vdW-DF-C09 predicts that GaAl<sub>5</sub>PSb<sub>3</sub>As<sub>2</sub> (Pm) (remark: doubtful: it includes the strain energy of another functional's geometry) has an enthalpy of mixing ΔH<sub>mix</sub> from the Pm end members GaAl<sub>5</sub>PAs<sub>5</sub> and GaAl<sub>5</sub>PSb<sub>5</sub> of 26.10 meV per atom.